At the r²SCAN+rVV10 level, Ca2Pd2Bi3 [No. 12] shows a color coordinate L* of 79, a CIELAB red-green coordinate a* of 0.00, a b* coordinate in CIELAB colour space of 7 and a chroma C* of 7.
According to r2SCAN meta-GGA, ZrPt2Au [No. 139] has a color coordinate L* of 77, a CIELAB red-green coordinate a* of 2, a b* coordinate in CIELAB colour space of -4 and a chroma C* of 5.
According to r²SCAN+rVV10, LaYAs2 [P4/mmm] has a color coordinate L* of 65, a CIELAB red-green coordinate a* of 2, a b* coordinate in CIELAB colour space of -2 and a chroma C* of 2.
According to r2SCAN meta-GGA, Sr5ZnIn4 [No. 123] has a color coordinate L* of 81, a CIELAB red-green coordinate a* of 1, a b* coordinate in CIELAB colour space of 0.00 and a chroma C* of 1.
At the r2SCAN meta-GGA level, ScNbCoRu [F-43m] shows a color coordinate L* of 79, a CIELAB red-green coordinate a* of -2, a b* coordinate in CIELAB colour space of -2 and a chroma C* of 3.
According to r2SCAN meta-GGA, Ca2PtAu3Ga4 [No. 115] has a color coordinate L* of 87, a CIELAB red-green coordinate a* of -2, a b* coordinate in CIELAB colour space of 7 and a chroma C* of 7.
According to r2SCAN meta-GGA, Hf3ZnO [Cmcm] has a color coordinate L* of 74, a CIELAB red-green coordinate a* of 1, a b* coordinate in CIELAB colour space of 0.00 and a chroma C* of 1.
According to r2SCAN meta-GGA, Ca2Ni3GaGe4 [No. 115] has a color coordinate L* of 74, a CIELAB red-green coordinate a* of 1, a b* coordinate in CIELAB colour space of 9 and a chroma C* of 9.
At the r2SCAN meta-GGA level, CaMg6Si2 [No. 123] shows a color coordinate L* of 86, a CIELAB red-green coordinate a* of -2, a b* coordinate in CIELAB colour space of 0.00 and a chroma C* of 2.
At the r2SCAN meta-GGA level, PdIrTe3 [Cmc21] shows a color coordinate L* of 72, a CIELAB red-green coordinate a* of 0.00, a b* coordinate in CIELAB colour space of -1 and a chroma C* of 1.
At the r2SCAN meta-GGA level, Pt6SnTe2 [No. 107] shows a color coordinate L* of 82, a CIELAB red-green coordinate a* of -2, a b* coordinate in CIELAB colour space of 6 and a chroma C* of 6.
At the r2SCAN meta-GGA level, Sr3Al4 [No. 71] shows a color coordinate L* of 73, a CIELAB red-green coordinate a* of 5, a b* coordinate in CIELAB colour space of 1 and a chroma C* of 5.
According to r2SCAN meta-GGA, Ti3RuRh2 [No. 123] has a color coordinate L* of 75, a CIELAB red-green coordinate a* of 1, a b* coordinate in CIELAB colour space of -3 and a chroma C* of 3.
According to r2SCAN meta-GGA, Mg2Pd5Au [No. 139] has a color coordinate L* of 80, a CIELAB red-green coordinate a* of 2, a b* coordinate in CIELAB colour space of -2 and a chroma C* of 2.
According to r2SCAN meta-GGA, Y3Mg3IrCuZn [No. 174] has a color coordinate L* of 82, a CIELAB red-green coordinate a* of 0.00, a b* coordinate in CIELAB colour space of 4 and a chroma C* of 4.
According to r2SCAN meta-GGA, Pt2Sn [No. 139] has a color coordinate L* of 79, a CIELAB red-green coordinate a* of -1, a b* coordinate in CIELAB colour space of 3 and a chroma C* of 3.
According to r2SCAN meta-GGA, Ta2NbIn [No. 123] has a color coordinate L* of 79, a CIELAB red-green coordinate a* of 0.00, a b* coordinate in CIELAB colour space of 0.00 and a chroma C* of 0.00.
At the r2SCAN meta-GGA level, Mn2FeCo [No. 216] shows a color coordinate L* of 78, a CIELAB red-green coordinate a* of -2, a b* coordinate in CIELAB colour space of -1 and a chroma C* of 2.
According to r2SCAN meta-GGA, Os4Al13 [C2/m] has a color coordinate L* of 68, a CIELAB red-green coordinate a* of -2, a b* coordinate in CIELAB colour space of -1 and a chroma C* of 2.
At the r2SCAN meta-GGA level, Ca2In3Sn4 [No. 12] shows a color coordinate L* of 90, a CIELAB red-green coordinate a* of 1, a b* coordinate in CIELAB colour space of 0.00 and a chroma C* of 1.
According to r2SCAN meta-GGA, Y3Rh2Ga4 [No. 12] has a color coordinate L* of 78, a CIELAB red-green coordinate a* of 3, a b* coordinate in CIELAB colour space of 6 and a chroma C* of 6.
According to r2SCAN meta-GGA, LiPd4HgP [No. 123] has a color coordinate L* of 80, a CIELAB red-green coordinate a* of 1, a b* coordinate in CIELAB colour space of 7 and a chroma C* of 7.
At the r2SCAN meta-GGA level, Ni6SbTe2 [No. 107] shows a color coordinate L* of 77, a CIELAB red-green coordinate a* of 4, a b* coordinate in CIELAB colour space of 11 and a chroma C* of 11.
At the r2SCAN meta-GGA level, MnFeCoGa [No. 47] shows a color coordinate L* of 79, a CIELAB red-green coordinate a* of 2, a b* coordinate in CIELAB colour space of 0.00 and a chroma C* of 2.